First-principles data

Formula; Symmetry; System; Theory; Remark; Result; measured
Nd3Ni2Al5; P4/mbm; double counting: fixed, bands: pbesol, kelvin: 600; PBEsol+DMFT at 600 K with a fixed double counting; 4f levels left out; spectral weight on magnetic ions normalised to the total at the poorer edge of the DMFT energy gap, assigned 0 if there is no gap or a broad band sets it 0.00 %; -
CrZrSe4; P3m1; -; r2SCAN+rVV10; the magnetic order is undecided; "maximum local magnetic moment 2.79 Bohr magnetons; saturation magnetization 0.00 T; abs(P(E_F)) 0.00 %; energetic preference for ferromagnetism over the lowest-lying alternative ordering -3.4 meV per magnetic atom"; -
pseudobrookite-type FeTi2O5; -; -; PBEsol+U, of the electrons alone, at long wavelengths; -; "refractive index 2.488; birefringence 0.088"; -
Lu2FeAl3 (21-31) surface; R-3m; -; r2SCAN meta-GGA; -; surface energy per unit area 1.6 J m-2; -
Rh2Sn5; C2/c; -; r2SCAN meta-GGA; -; net spin moment 0.0 Bohr magnetons per atom; -
FeB-type ZrSi; -; -; r2SCAN meta-GGA; -; "mass density 5.61 g/cm3; energy above the convex hull of competing phases -102 meV per atom; cohesive energy per atom 6.16 eV atom⁻¹; DOS(E_F) 0.22 per eV per atom"; density 5.56 g/cm³ (B27 orthorhombic)
Y2Cl3; C2/m; -; r2SCAN meta-GGA; -; "G 20 GPa; E 49 GPa"; -
NdMg2RuO6; Pc; -; r2SCAN meta-GGA; -; "mass density 5.78 g/cm3; energy above the convex hull of competing phases 33 meV per atom"; -
LiSi2O4(OH); C2/m; -; HSE06 hybrid DFT; -; theoretical direct band gap 6.37 eV; -
MnGaGe; P4/nmm; -; r2SCAN meta-GGA; -; atomic volume 16 A^3/atom; -
Mn2V3O8; C2/m; -; r2SCAN+U; -; ΔE_f -2.3 eV atom⁻¹; -
SmNpO4; Fddd; -; r2SCAN meta-GGA; "4f moments left out; the magnetic order is undecided"; net spin moment 0.3 Bohr magnetons per atom; -